{"compound": "V_O–H complex with a single H in low-density a-InGaZnO4 (density 5.53 g/cm³)", "system": "averaged over 3 sites coordinated by 3 In and 1 Ga, EF at the CBM, referenced to ½O2 and ½H2", "method": "HSE06", "remark": "a learned potential made the glass; not checked against measurements; some of its traps are shallow in r2SCAN, and may ionise in a larger cell", "energy of formation for charge state -1 [eV]": 3.82}